Simulation summary

N_O in amorphous In-Ga-Zn-O (In:Ga:Zn = 2:1:3) (O site with Ga, Zn, Ga neighbours at 1.86, 1.95, 1.95 Å in the undoped host) was studied in HISS (remark: a learned potential made the glass; not checked against measurements, and a related check on crystals missed; a single hole may be bound too weakly; one site in one model), where its effective U parameter (correlation energy) equals -0.96 eV.

Within RPBE on r2SCAN geometries, vacancy-mediated Sc diffusion in orthorhombic TiSi (space group Pnma, No. 62) (substituting for Ti, with an Ti vacancy partner, cell setting b < c < a) (remark: not checked against measurements; activation energies built on it missed their lab check) is found to have an E$_{m}$ along [010] of 2.99 eV, an upper bound on the 3D migration barrier of 3.40 eV and a highest saddle-point energy for solute jumps, relative to the most stable solute–vacancy pair of 2.92 eV.

the Mg cluster of 2 atoms on the hydroxylated α-Al$_{2}$O$_{3}$(0001) surface, with 15.3 bridging OH per nm² (not reacted with the substrate) was studied in rev-vdW-DF2 (remark: the same calculation in r2SCAN+rVV10 missed its lab check; the flat form isn't level), where its energy of the non-flat (heaped or upright) geometry referenced to the flat-lying geometry equals 0.05 eV.

W substituting for Si at the coincidence interface of C54 TiSi$_{2}$(001) with bcc Ta(110) (1 solute atom per 1.18 nm², 6:15 surface cell match, 10.7° rotation, Ta strained by 1.6% and 0.2%, a < b < c setting) was studied in r²SCAN (remark: not checked against measurements; an idealized interface, with no sites tried inside the Ta), where its E$_{seg}$,min (from a substitutional site in bulk TiSi$_{2}$, negative if bound) equals -2.18 eV.

Within harmonic transition-state theory on optB88-vdW//rev-vdW-DF2, BH$_{2}$OC(CF$_{3}$)(CHC(CF$_{3}$)(O))* → BHOC(CF$_{3}$)(CHC(CF$_{3}$)(O))* + H* on Ir(100) (remark: the same calculation in rev-vdW-DF2 missed its lab check on barriers) is found to have a log10 of the reverse rate constant in s⁻¹ at 300 °C, per site at unit coverages of 0.3 and a log10 of the reactive sticking probability at 300 °C of 0.0.

dissociation of adsorbed Ni(CH$_{2}$CHCH$_{2}$)$_{2}$ into Ni(CH$_{2}$CHCH$_{2}$)(CH$_{2}$CHCH)* and H* on Al-terminated Ni$_{2}$Al$_{3}$(10$\bar{1}$1) was studied in optB88-vdW//rev-vdW-DF2 (remark: this method puts whole depositions too far uphill), where its reaction energy at infinite separation of the adsorbed species equals -0.68 eV.

Within RPBE//r2SCAN+rVV10, the reaction O-H* + AlCl3 → O-AlCl2* + HCl (first ligand exchange) on hydroxylated m-ZrO$_{2}$($\bar{1}$11) with 4.5 bridging OH per nm² (computational cell spanning 1.33 nm^2) (remark: not checked against measurements; includes a rearrangement of the surface) is found to have a reactant adsorption energy (negative if bound) of -2.04 eV.

Within HSE06, nitrogen replacing O at the (101) twin boundary in monoclinic HfO$_{2}$ (q = -1, areal solute density of 1 per 0.82 nm²) (remark: not checked against measurements; no finite-size charge correction) is found to have an E$_{seg}$,min (from a substitutional site in bulk HfO$_{2}$, negative if bound) of -0.19 eV.

Within transition-state theory with Eckart tunneling on r2SCAN-D4//ωB97X-D3(BJ), gas-phase oxidative addition of CH$_{4}$ at Rh(C$_{2}$H$_{4}$)$_{2}$(acac) to form RhH(C$_{2}$H$_{4}$)$_{2}$(acac)(CH$_{3}$) (acac: acetylacetonate) (remark: the same calculation in ωB97M-V missed its lab check on rates; may be far slower at low pressure) is found to have a log10 of the high-pressure-limit rate constant (cm³ molecule⁻¹ s⁻¹) at 100 °C of -32.7, a log10 of the high-pressure-limit rate constant (cm³ molecule⁻¹ s⁻¹) at 200 °C of -28.4, a log10 of the high-pressure-limit rate constant (cm³ molecule⁻¹ s⁻¹) at 300 °C of -25.6 and a log10 of the high-pressure-limit rate constant (cm³ molecule⁻¹ s⁻¹) at 400 °C of -23.5.

V-doped ZnO (P63mc, 2.78% of Zn sites substituted, 1.2×10²¹ cm⁻³) (non-SOC calculation, ordered array of neutral impurities, host at its undoped r2SCAN lattice constants) was studied in r²SCAN (remark: not checked against measurements), where its ε̄_d(min) − E$_{V}$ of the V d level in the conduction band, minority spin equals 4.64 eV, its bottom of the minority-spin vanadium d level in the conduction band above the valence band edge equals 4.11 eV, its maximum energy of the minority-spin V d level within the conduction band above the VBM equals 5.13 eV, its occupancy f of the V-d level in the CB (minority spin) equals 0.0 % and its fraction of the minority-spin V d conduction-band state localized on V equals 64 %.

Mn at the Al position in luzonite Ga$_{0.75}$Al$_{0.25}$As (space group P$\bar{4}$3m, No. 215) (ordered alloy, elemental reference states for all atomic chemical potentials) was studied in rev-vdW-DF2 with HSE06 band edges (remark: not checked against measurements), where its defect formation energy at mid-gap equals 1.51 eV and its stable charge state q at midgap E$_{F}$ equals -1 e.

Within r²SCAN, an ordered alloy with Cr on 1 of 16 Ru sites in Ru (space group P6$_{3}$/mmc, No. 194) (P$\bar{6}$m2 Ru$_{15}$Cr cell, zero net charge, [0001] tensile loading, transverse and shear stresses relaxed) is found to have a bond length d of the most stretched Ru–Ru pair at a tensile strain of 0% of 2.641 Å, a bond length d of the most stretched Ru–Ru pair at a tensile strain of 1% of 2.658 Å, a bond length d of the most stretched Ru–Ru pair at a tensile strain of 2.5% of 2.684 Å, a bond length d of the most stretched Ru–Ru pair at a tensile strain of 5% of 2.730 Å, a bond length d of the most stretched Ru–Ru pair at a tensile strain of 7.5% of 2.792 Å and a bond length d of the most stretched Ru–Ru pair at a tensile strain of 10% of 2.904 Å.

C_O near the a-SiO$_{2}$/a-InGaZnO$_{4}$ interface (1.2 Å into the a-SiO$_{2}$ from interface 1) was studied in r²SCAN (remark: one site in one model; one charge is only metastable; includes a wider rearrangement of the stack; the same calculation in HSE06 missed its lab check), where its +2/+1 CTL referenced to the VBM of amorphous InGaZnO$_{4}$ equals 3.25 eV and its +2/-1 CTL referenced to the VBM of amorphous InGaZnO$_{4}$ equals 2.06 eV.

Within r2SCAN+rVV10, a C atom (in C2H7O3Ti; bonded to 3 H and O; one of 2 alike) of the adsorbed product of the step O-Ti(OMe)3* + H2O → O-Ti(OH)(OMe)2* + MeOH (earlier: Ti(OMe)4 monomer binds at O-H and loses OMe as MeOH) on hydroxylated anatase TiO2(001), with 4.7 terminal OH per nm² (coverage 0.78 per nm²) (remark: the real surface's full reconstruction is left out; the product may have lower forms) is found to have a length of the C–H bond of 1.09 Å, a length of the C–O bond of 1.41 Å and a height above the topmost non-hydrogen atom of the adsorbate-free surface of 2.7 Å.

Within ωB97M-V/SMD//B3LYP-D4, the third transition state in the aqueous cleavage of the Zr-N bond of Zr(OH)3-NHZr(OH)3 (a cluster model of the oxidised surface of a nitride of Zr) by H2O2 (keeping its O-O bond) (3 further explicit waters, etchant at 1 mol/L, a path on which the metal first binds the new group; at this point: H transfer) is found to have a Wiberg index of the scissile Zr–N bond to the leaving group of 0.38, an IAO atomic charge at the Zr centre of 1.67 e and a leaving-nitrogen IAO charge of -0.97 e.

Within r2SCAN + T-matrix and Boltzmann transport, Fe at the Si position in 3C-SiC (space group F$\bar{4}$3m, No. 216) (defect charge +2, spin moment 2 μ$_{B}$, concentration 1·10²⁰ cm⁻³, neglecting scattering by free electrons and holes) (remark: this method missed its lab check on dopants that give free carriers; the defect's scattering is probably a little low; leaves out scattering by the defect's spin or reorientation; may not be converged in the phonon mesh) is found to have a reduction in lattice thermal conductivity at room temperature of 47 % and a thermal resistivity increment ΔW (300 K) of 1.8 m K/kW.